* trigonal Zr$_{5}$SSe$_{9}$ (space group #156): HSE06+D3 theoretical band gap E$_{g}$ 1.00 eV
* HfTi4S10 (space group P-3m1), +1.5% biaxial strain in the (0001) plane: MS-PBEl theoretical band gap E$_{g}$ 0.36 eV
* CsRbRhCl4Br2 (space group I-4m2): MS-PBEl theoretical band gap E$_{g}$ 0.00 eV
* orthorhombic PdBaS$_{2}$ (space group #63), -3% biaxial strain in the (001) plane: HSE06 theoretical band gap E$_{g}$ 1.69 eV
* orthorhombic ScSrS$_{2}$ (space group #74), P-1 order: HSE06 theoretical band gap E$_{g}$ 0.00 eV
* monoclinic Ni$_{3}$CoTi$_{4}$ (space group #8), Cm order with 50% unlike pairs: HSE06 theoretical band gap E$_{g}$ 0.00 eV
* orthorhombic Ag$_{2}$GeSTe$_{2}$ (space group #36), -1.6% uniaxial strain along [100]: AM05 theoretical band gap E$_{g}$ 0.00 eV
* orthorhombic Al$_{4}$GaAs$_{4}$Sb (space group #44), -1.5% biaxial strain in the (001) plane: SCAN theoretical band gap E$_{g}$ 1.20 eV